First-principles data

A N–vacancy defect pair (NP–VGa) in GaP (charge -2, spin 1/2, about C1 symmetry, nucleus: P with 4 Ga at 2.36 to 2.41 Å, 7.45 Å from the atom with the most spin) was studied in r2SCAN on HSE06 geometries, where its atomic spin population (Voronoi partitioning) equals 0.034 electrons.

A Ba–Ti defect pair (BaHf–TiHf) in baddeleyite-type HfO2 (charge -3, spin 1/2, about C1 symmetry, nucleus: Hf with 7 O at 2.06 to 2.21 Å, 3.2 Å from the atom with the most spin) was studied in PBEsol on HSE06 geometries, where its atomic spin population (Voronoi partitioning) equals 0.002 electrons.

Within DD-PBE0 on HSE06 geometries, a Ga-for-P substitution (GaP) in InP (charge 0, spin 1, about C3v symmetry, nucleus: In with 1 Ga at 2.54 Å and 3 P at 2.57 Å, 2.54 Å from the atom with the most spin) (remark: the ground state is unsure) is found to have an atomic spin population (Voronoi partitioning) of 0.003 electrons.

Within PBEsol on HSE06 geometries, a Mg–P defect pair (MgSi–PSi) in β-Si3N4 (charge +1, spin 1, about C1 symmetry, nucleus: Si with 4 N at 1.72 to 1.74 Å, 1.74 Å from the atom with the most spin) is found to have an atomic spin population (Voronoi partitioning) of 0.003 electrons.

Within PBEsol on HSE06 geometries, Ru on Sn's site in rutile SnO2 in P42/mnm (charge +1, spin 3/2, about D2h symmetry, nucleus: Sn with 6 O at 2.04 to 2.12 Å, 3.2 Å from the atom with the most spin, mean of 2 alike) is found to have an atomic spin population (Voronoi partitioning) of 0.016 electrons.

Be on Al's site next to Ti on Al's site in wurtzite AlN in P63mc (charge -1, spin 1/2, about Cs symmetry, nucleus: Al with 4 N at 1.85 to 1.90 Å, 3.22 Å from the atom with the most spin, mean of 2 alike) was studied in PBEsol on HSE06 geometries, where its atomic spin population (Voronoi partitioning) equals 0.006 electrons.

Within HSE06, Cl on O's site next to Sc on Zr's site in monoclinic ZrO2 in P21/c (charge -1, spin 1/2, on the O site with 3 Zr at a mean 2.09 Å, about C1 symmetry, nucleus: Zr with 7 O at 2.03 to 2.30 Å, 4.0 Å from the atom with the most spin) is found to have an atomic spin population (Voronoi partitioning) of 0.023 electrons, a s-orbital spin population in the atom's PAW sphere of 0.002 electrons and a Nd↑ − Nd↓ in the atom's PAW sphere of 0.018 electrons.

Within PBEsol on HSE06 geometries, Mg on B's site next to Si on B's site in h-BN in P63/mmc (at the measured lattice, charge +1, spin 1/2, about C1 symmetry, nucleus: Si with 4 N at 1.63 to 1.99 Å, part of the defect, 4.05 Å from the atom with the most spin) is found to have an atomic spin population (Voronoi partitioning) of 0.013 electrons.

A S–Te defect pair (SSi–TeSi) in Si (charge +1, spin 1/2, about Cs symmetry, nucleus: Si with 4 Si at 2.35 to 2.36 Å, 3.85 Å from the atom with the most spin, mean of 2 alike) was studied in HSE06 (remark: probably depends on the cell's size; sensitive to the k-mesh), where its atomic spin population (Voronoi partitioning) equals 0.009 electrons, its s-orbital spin population in the atom's PAW sphere equals 0.002 electrons and its Np↑ − Np↓ in the atom's PAW sphere equals 0.001 electrons.

A La–La defect pair (LaZr–LaZr) in ZrHfO4 in #7 (polar orthorhombic phase, Hf and Zr in alternate (001) planes, charge -1, spin 1/2, about C1 symmetry, nucleus: Hf with 7 O at 2.00 to 2.36 Å, 2.08 Å from the atom with the most spin) was studied in HSE06 (remark: this charge is never the stable one), where its atomic spin population (Voronoi partitioning) equals -0.011 electrons, its s-orbital spin population in the atom's PAW sphere equals -0.001 electrons, its Np↑ − Np↓ in the atom's PAW sphere equals -0.001 electrons and its Nd↑ − Nd↓ in the atom's PAW sphere equals -0.011 electrons.

A C–Mg defect pair (CSi–MgSi) in 4H-SiC (4H polytype, charge +1, spin 3/2, on the hexagonal site of Si and the quasi-cubic site of Si, about Cs symmetry, nucleus: Si with 4 C at 1.85 to 1.89 Å, 4.48 Å from the atom with the most spin, mean of 2 alike) was studied in DD-PBE0 on HSE06 geometries, where its atomic spin population (Voronoi partitioning) equals 0.006 electrons.

The As–vacancy pair (E center) (AsGe–VGe) in Ge (at the measured lattice, charge -2, spin 1/2, about Cs symmetry, nucleus: Ge with 4 Ge at 2.46 to 2.53 Å, 2.53 Å from the atom with the most spin, mean of 2 alike) was studied in HSE06 (remark: probably depends on the cell's size; sensitive to the k-mesh), where its atomic spin population (Voronoi partitioning) equals 0.068 electrons, its s-orbital spin population in the atom's PAW sphere equals 0.008 electrons, its Np↑ − Np↓ in the atom's PAW sphere equals 0.032 electrons and its Nd↑ − Nd↓ in the atom's PAW sphere equals 0.002 electrons.

Within HSE06, a F–N defect pair (FO–NO) in zircon-type HfSiO4 (charge -1, spin 1/2, about Cs symmetry, nucleus: F with 2 Hf at 2.04 to 2.29 Å, part of the defect, 2.57 Å from the atom with the most spin) (remark: this charge is never the stable one) is found to have an atomic spin population (Voronoi partitioning) of 0.000 electrons.

A La–Y defect pair (LaAl–YAl) in alpha-Al2O3 (charge +1, spin 1/2, about C1 symmetry, nucleus: Y with 10 O at 2.02 to 3.06 Å, part of the defect, 2.51 Å from the atom with the most spin) was studied in HSE06, where its atomic spin population (Voronoi partitioning) equals -0.007 electrons, its s-orbital spin population in the atom's PAW sphere equals -0.002 electrons, its Np↑ − Np↓ in the atom's PAW sphere equals -0.003 electrons, its Nd↑ − Nd↓ in the atom's PAW sphere equals -0.010 electrons and its f-electron spin density integrated over the atomic PAW sphere equals 0.001 electrons.

A Rh-for-Ga substitution (RhGa) in GaN (charge -1, spin 3/2, about C3v symmetry, nucleus: Ga with 4 N at 1.93 to 1.95 Å, 6.38 Å from the atom with the most spin, mean of 6 alike) was studied in DD-PBE0 on HSE06 geometries, where its atomic spin population (Voronoi partitioning) equals 0.001 electrons.

A Mn-for-Ti substitution (MnTi) in rutile TiO2 in #136 (charge -1, spin 2, about D2h symmetry, nucleus: Ti with 6 O at 1.89 to 2.00 Å, 2.9 Å from the atom with the most spin, mean of 2 alike) was studied in r2SCAN on HSE06 geometries, where its atomic spin population (Voronoi partitioning) equals 0.029 electrons.

A Ni-for-Si substitution (NiSi) in zinc-blende SiGe (an ordered alloy, charge -2, spin 1, about C3v symmetry, nucleus: Ni with 4 Ge at 2.33 Å, part of the defect and with the most spin) was studied in PBEsol on HSE06 geometries (remark: not a gapped ground state in this method), where its atomic spin population (Voronoi partitioning) equals 0.874 electrons.

A vanadium-for-Si substitution in sinoite (Si2N2O) (charge -1, spin 1, about C1 symmetry, nucleus: V with 1 O at 1.81 Å and 3 N at 1.92 to 1.95 Å, part of the defect and with the most spin) was studied in r2SCAN on HSE06 geometries, where its atomic spin population (Voronoi partitioning) equals 1.803 electrons.

A C–Ga defect pair (CAs–GaAs) in GaAs (charge 0, spin 1/2, about Cs symmetry, nucleus: Ga with 1 Ga at 2.38 Å and 3 As at 2.45 to 2.47 Å, 2.38 Å from the atom with the most spin) was studied in PBEsol on HSE06 geometries (remark: probably depends on the cell's size), where its atomic spin population (Voronoi partitioning) equals 0.003 electrons.